Computed values

Crystal, Space group, Case, lab value, Theory, Remark, Result
ZrMoN2, Pnma, -, -, DFT-r2SCAN, -, volume 11.0 Å^3/atom
CdSe3I2, P-1, -, -, DFT-HSE06, -, calculated band gap 2.12 eV
ordered Hg0.5Cd0.5P2, Pc, -, -, r2SCAN+rVV10, -, formation energy from the elements -0.09 eV per atom
BaZr2Ir4Al2, P4/nmm, -, -, DFT-r2SCAN, -, volume 19.5 Å^3/atom
Ca2IrTaO6, P21/c, -, -, DFT-r2SCAN, -, shear elastic modulus 82 GPa; elastic modulus (E) 214 GPa
Sr3BiCuTi3O12, Cc, -, -, DFT-r2SCAN, -, site magnetic moment (max.) 0.92 μB; ferromagnetic stabilization energy relative to the lowest competing magnetic order -161 meV per magnetic atom
cubic K2Sn2O3, -, start: r²SCAN, -, GW (G0W0@r2SCAN), -, calculated band gap 2.61 eV
InTe2, P-3m1, -, -, r2SCAN+rVV10, -, density ρ 6.81 g/cm³; decomposition energy ΔE_d (compound minus competing phases) 118 meV/atom; E_coh 2.79 eV per atom; density of states at the Fermi energy 0.54 per eV per atom
YSiBO5, P21/c, -, -, DFT-r2SCAN, -, shear elastic modulus 88 GPa; elastic modulus (E) 221 GPa
VGeSi, P4/nmm, "(001) surface, slab: large", -, RPBE, -, energy of hydrogen adsorption with the revised Perdew–Burke–Ernzerhof (RPBE) functional -0.10 eV; RPBE adsorption energy of OH -0.15 eV; RPBE adsorption energy of H relative to that of OH 0.05 eV
Sn12Ge11TeO48, P-1, -, -, B3LYP, -, bandgap calculated with spin–orbit coupling (SOC) 1.96 eV; density ρ 6.47 g/cm³; decomposition energy ΔE_d (compound minus competing phases) 104 meV/atom
VRh2, Immm, -, -, DFT-r2SCAN, -, formation energy from the elements -0.32 eV per atom
Sc3Nb2Bi3, P63/mcm, -, -, r2SCAN+rVV10, -, shear elastic modulus 42 GPa; elastic modulus (E) 109 GPa
Li2SrBr4, Imma, -, -, DFT-HSE06, -, calculated band gap 5.65 eV
Zr5ZnSb2, C2, -, -, r2SCAN+rVV10, -, shear elastic modulus 58 GPa; elastic modulus (E) 149 GPa
CuCoTe2, P-3m1, -, -, r2SCAN+rVV10, -, volume 19.0 Å^3/atom
cassiterite (stannic oxide), -, (210) slab, -, r2SCAN+rVV10, -, surface formation energy 1.84 J/m2
HgBeTe2, Pmc21, -, -, r2SCAN+rVV10, -, density ρ 6.92 g/cm³; E_coh 2.68 eV per atom
Ag16Mg8RuSi7Se32, P-42m, -, -, HSEsol, -, volume 24.5 Å^3/atom
PrRhS3, R-3, -, -, DFT-r2SCAN, -, bulk modulus K 90 GPa
Cu3HfTa3O12, R-3, -, -, DFT-r2SCAN, the magnetic order is undecided, site magnetic moment (max.) 0.50 μB; magnetisation μ_0M 0.11 T; Fermi-level spin polarization magnitude 100 %; ferromagnetic stabilization energy relative to the lowest competing magnetic order 2 meV per magnetic atom
Ba4Cu3O6Se, Im-3m, -, -, r2SCAN+U, -, shear elastic modulus 50 GPa; elastic modulus (E) 129 GPa
ZrZnGa22As24, P1, -, -, DFT-r2SCAN, -, formation energy from the elements -0.44 eV per atom
BeCl2, R3m, -, BeCl2 (phase not stated): formation enthalpy = -112.6 kcal/mol (298 K), r2SCAN+rVV10, -, formation energy from the elements -1.46 eV per atom